crystal	space group	case	method	remark	result
PbCdK2	Cmcm	(001) face, Cd-terminated, with K2Pb beneath, from the bulk band edges	DFT (r2SCAN)	-	electron affinity χ 3.1 eV
orthorhombic calcium titanate	Pnma	vacancy on the O sublattice (V_{O}), 4c site (0.48, 0.25, 0.58)	r²SCAN with HSE06 band edges	further charges may be stable; By its imaginary polar vibration the perfect crystal would distort at 0 K, and these numbers are for the undistorted form	(+2/+1) double donor level above the valence band 3.92 eV; (+2/+1) double donor level below the conduction band 0.00 eV; (+1/0) donor level above the valence band 3.92 eV; (+1/0) donor level below the conduction band 0.00 eV
In2AsP	I-42d	As-site O (O_{As})	r²SCAN+rVV10 with HSE06 band edges	-	no. of unpaired e⁻ (charge +1) 0.00; no. of unpaired e⁻ (charge 0) 1
Zr2HfN	Cmc21	(001) face, Zr-terminated, with HfZr beneath	DFT (r2SCAN)	-	WF 4.4 eV